First-principles data

r2SCAN gives the (10-11) face of Ca3Rh4Al12 (P63/mmc, no. 194) (terminated by 4 Al over 2 Al) a work function φ of 4.03 eV.
r2SCAN gives the (001) face of Fe5CoGe6 (P2/m, no. 10) (terminated by Ge over FeCo) a work function φ of 4.54 eV.
r²SCAN+rVV10 gives the (100) face of Bi3SeS3 (P21/m, no. 11) (terminated by Bi over 2 S) a work function φ of 4.41 eV.
r2SCAN gives the (001) surface of LaIr2B2 (Fddd) (ending in Ir over LaB2) a work function φ of 3.40 eV.
r2SCAN gives the (101) face of Ti2VC2 (C2/m, no. 12) (terminated by Ti2VC2 over Ti2VC2) a work function φ of 4.05 eV.
r2SCAN predicts that the (001) face of RuAl2 (I4/mmm, no. 139) (terminated by Al over Ru) has a work function φ of 2.90 eV.
r2SCAN predicts that the (111) face of TaFeCoGa (F-43m, no. 216) (terminated by Ga over Co) has a work function φ of 4.82 eV.
r2SCAN gives the (111) face of B2 ZrZn (terminated by half a plane of Zn over Zr) a work function φ of 3.90 eV.
r2SCAN gives the (001) face of GdCo2Ge2 (I4/mmm, no. 139) (terminated by Gd over Ge) a work function φ of 2.75 eV.
r2SCAN gives the (101) face of CaYPt4Si4 (P4mm, no. 99) (terminated by Y (out of CaY) over PtSi) a work function φ of 3.39 eV.
r2SCAN gives the (0001) face of Zr6CoAs2 (P-62m, no. 189) (terminated by Zr3Co over Zr3As2) a work function φ of 3.57 eV.
r2SCAN gives the (001) surface of Ca3Ru2O7 (Cmc21) (ending in 2 O over 2 Ca) a work function φ of 4.06 eV.